Calculated properties

Task: estimate the PET-OMat-S (machine-learned potential) result for RhNiAl (space group P3m1).
Answer: C44 71.53 GPa, ν (Hill average) 0.296, aggregate compressional wave velocity VP 5.873 km s⁻¹, vt (polycrystal) 3.159 km s⁻¹ and elastic Debye temperature θD 442.5 K

Task: estimate the SevenNet-l3i5 (machine-learned potential) result for Mn5HgSe3Te3 (space group P3m1).
Answer: C44 9.01 GPa, ν (Hill average) 0.386, aggregate compressional wave velocity VP 3.176 km s⁻¹, vt (polycrystal) 1.370 km s⁻¹ and elastic Debye temperature θD 148.6 K

Q: What does SevenNet-0 (machine-learned potential) give for RhCo5Ni4 (space group P3m1)?
A: The C44 is 57.83 GPa, the ν (Hill average) is 0.356, the aggregate compressional wave velocity VP is 5.743 km s⁻¹, the vt (polycrystal) is 2.716 km s⁻¹ and the elastic Debye temperature θD is 403.6 K.

Task: estimate the DFT-PBEsol result for YAgCuIn (space group F-43m).
Answer: C44 43.59 GPa, ν (Hill average) 0.345, aggregate compressional wave velocity VP 4.079 km s⁻¹, vt (polycrystal) 1.986 km s⁻¹ and elastic Debye temperature θD 248.9 K

Q: What does EAM (force field) give for Fe5Pd (space group P-3m1)?
A: The C44 is 37.34 GPa, the ν (Hill average) is 0.349, the aggregate compressional wave velocity VP is 4.519 km s⁻¹, the vt (polycrystal) is 2.177 km s⁻¹ and the elastic Debye temperature θD is 314.1 K.

Q: What does MACE-MPA-0 (machine-learned potential) give for Ti4CrC2N3 (space group I4mm) (remark: not the ground state)?
A: The C44 is 143.6 GPa, the ν (Hill average) is 0.224, the aggregate compressional wave velocity VP is 9.478 km s⁻¹, the vt (polycrystal) is 5.654 km s⁻¹ and the elastic Debye temperature θD is 878.5 K.

Q: What does PET-OMat-S (machine-learned potential) give for Ta5V2 (space group R-3m)?
A: The C44 is 33.19 GPa, the ν (Hill average) is 0.417, the aggregate compressional wave velocity VP is 3.978 km s⁻¹, the vt (polycrystal) is 1.503 km s⁻¹ and the elastic Debye temperature θD is 197.5 K.

Task: estimate the PET-OMat-S (machine-learned potential) result for Zr3MoSe6 (space group R-3).
Answer: C44 63.53 GPa, ν (Hill average) 0.253, aggregate compressional wave velocity VP 4.541 km s⁻¹, vt (polycrystal) 2.612 km s⁻¹ and elastic Debye temperature θD 305.9 K

Task: estimate the WC result for NaPbMnH6 (space group F-43m).
Answer: C44 17.70 GPa, highest spin moment of any atom 2.039 Bohr magnetons, ν (Hill average) 0.288, aggregate compressional wave velocity VP 3.494 km s⁻¹, vt (polycrystal) 1.906 km s⁻¹ and elastic Debye temperature θD 289.7 K

Task: estimate the PET-OMAD-S+D3(BJ) (machine-learned potential) result for LiCd2InSe4 (space group I-42m).
Answer: C44 20.01 GPa, ν (Hill average) 0.363, aggregate compressional wave velocity VP 3.431 km s⁻¹, vt (polycrystal) 1.591 km s⁻¹ and elastic Debye temperature θD 180.2 K

Q: What does GFN1-xTB (tight binding) give for MoRh8 (space group I4/mmm)?
A: The C44 is 97.23 GPa, the ν (Hill average) is 0.296, the aggregate compressional wave velocity VP is 4.976 km s⁻¹, the vt (polycrystal) is 2.679 km s⁻¹ and the elastic Debye temperature θD is 362.4 K.

Q: What does SevenNet-l3i5 (machine-learned potential) give for CaAuAs (space group P6_3mc)?
A: The C44 is 16.65 GPa, the ν (Hill average) is 0.333, the aggregate compressional wave velocity VP is 3.188 km s⁻¹, the vt (polycrystal) is 1.595 km s⁻¹ and the elastic Debye temperature θD is 187.7 K.